Computed values

[PET-OMat-S (machine-learned potential)] Sn2Cu3Ni3 (space group Pmm2, #25) (remark: without LO-TO splitting): highest Γ-point phonon frequency = 235 cm^-1
[RPBE] fluorite-type Ga2Au (remark: without LO-TO splitting): highest Γ-point phonon frequency = 127 cm^-1
[PET-OMat-S (machine-learned potential)] FeZrPb2O6 (space group Fm-3m, #225) (remark: without LO-TO splitting): highest Γ-point phonon frequency = 680 cm^-1
[DFT-PBE] rutile (TiO2), (100) plane strained biaxially by -1.5% (remark: without LO-TO splitting): highest Γ-point phonon frequency = 780 cm^-1; vs experimental value: unstrained TiO2 (rutile, P42/mnm): highest zone-centre phonon 826 cm⁻¹ (Raman-active B2g mode)
[DFT-PBEsol] ordered Mg0.5Zn0.5Se (space group P3m1, #156) (remark: without LO-TO splitting): highest Γ-point phonon frequency = 328 cm^-1
[DFT-r2SCAN] Ta2O5 (space group Cmmm, #65), (001) plane strained biaxially by +1.5% (remark: without LO-TO splitting): highest Γ-point phonon frequency = 795 cm^-1
[PET-OMat-S (machine-learned potential)] AuCdSi8 (space group Cmmm) (remark: doubtful: it relaxed to a cell whose proportions differ from the given one's by over 8%; without LO-TO splitting): highest Γ-point phonon frequency = 420 cm^-1
[DFT-PBEsol] In4P2AsSb (space group Cm, #8) (remark: without LO-TO splitting): highest Γ-point phonon frequency = 303 cm^-1
[PBE+D3(BJ)] TaSe2 (space group P63/mmc) (remark: without LO-TO splitting): highest Γ-point phonon frequency = 264 cm^-1
[MACE-MPA-0 (machine-learned potential)] Co2RhRu (space group P2/m, #10) (remark: without LO-TO splitting): highest Γ-point phonon frequency = 239 cm^-1
[SevenNet-l3i5 (machine-learned potential)] GaAl2InP3Sb (space group P1, #1) (remark: without LO-TO splitting): highest Γ-point phonon frequency = 401 cm^-1
[rigid-ion Morse (force field)] Ti2CaSrO6 (space group I-42m, #121), strained +4.5% in shear between [100] and [001] (remark: without LO-TO splitting): highest Γ-point phonon frequency = 881 cm^-1